Computed values

crystal	theory	shortest Cu-Cu distance [Å]
Σ97 (940)[001] symmetric tilt grain boundary in fcc Cu	DFT (r2SCAN)	2.25